Calculated properties

V<sub>3</sub>Cu<sub>2</sub> intermetallic (space group I4/mmm), at 6 GPa
functional: HSE06
remark: without LO-TO splitting
highest zone-center phonon frequency: 335 cm⁻¹

LuScTi<sub>4</sub>Co<sub>6</sub> intermetallic (space group I4/mmm), at 7.5 GPa
functional: PBEsol
remark: without LO-TO splitting
highest zone-center phonon frequency: 314 cm⁻¹

WMoCuAl<sub>9</sub> intermetallic (space group P312)
functional: MACE-MPA-0 (machine-learned potential)
remark: without LO-TO splitting
highest zone-center phonon frequency: 331 cm⁻¹

Mo3Co2Ni (space group P-6m2)
functional: PBEsol
remark: without LO-TO splitting
highest zone-center phonon frequency: 247 cm⁻¹

MgNaAt<sub>3</sub> (space group P6<sub>3</sub>/mmc), at 3 GPa
functional: GAM
remark: without LO-TO splitting
highest zone-center phonon frequency: 257 cm⁻¹

AlInGa2S4Se2 (space group P1), +1.6% uniaxial strain along [010]
functional: PBEsol
remark: without LO-TO splitting
highest zone-center phonon frequency: 424 cm⁻¹

scandium lead tin oxide (Sc<sub>2</sub>PbSnO<sub>6</sub>) (space group R3), +1% biaxial strain in the (0001) plane
functional: HSE06
remark: without LO-TO splitting
highest zone-center phonon frequency: 657 cm⁻¹

FePtPdNi<sub>5</sub> intermetallic (space group P4/mmm)
functional: EAM (force field)
remark: without LO-TO splitting
highest zone-center phonon frequency: 294 cm⁻¹

Ti<sub>4</sub>LiCu intermetallic (space group Cmmm)
functional: r2SCAN
remark: without LO-TO splitting
highest zone-center phonon frequency: 467 cm⁻¹

lithium samarium sulfide (LiSmS<sub>2</sub>) (space group R-3m), +2.25% shear strain between [0001] and [11-20]
functional: PBEsol
remark: without LO-TO splitting
highest zone-center phonon frequency: 267 cm⁻¹

Hf<sub>2</sub>TiMnAl<sub>3</sub> intermetallic (space group P6mm), -1% uniaxial strain along [11-20]
functional: r2SCAN
remark: doubtful; without LO-TO splitting
highest zone-center phonon frequency: 484 cm⁻¹

FeSi2 (space group Fm-3m), +2.4% biaxial strain in the (001) plane
functional: PET-OMat-S (machine-learned potential)
remark: without LO-TO splitting
highest zone-center phonon frequency: 320 cm⁻¹

Ga3InP3Sb (space group Amm2)
functional: GFN1-xTB (tight binding)
remark: without LO-TO splitting
highest zone-center phonon frequency: 332 cm⁻¹

Ga<sub>4</sub>NP<sub>2</sub>As (space group Cm)
functional: r2SCAN
remark: without LO-TO splitting
highest zone-center phonon frequency: 568 cm⁻¹

indium aluminum phosphide (In<sub>3</sub>AlP<sub>4</sub>) (space group I-42m), -2.4% biaxial strain in the (100) plane
functional: r2SCAN
remark: without LO-TO splitting
highest zone-center phonon frequency: 428 cm⁻¹

barium gold gallium germanide (BaAu<sub>2</sub>GaGe) (space group I-4m2)
functional: SevenNet-0 (machine-learned potential)
remark: without LO-TO splitting
highest zone-center phonon frequency: 142 cm⁻¹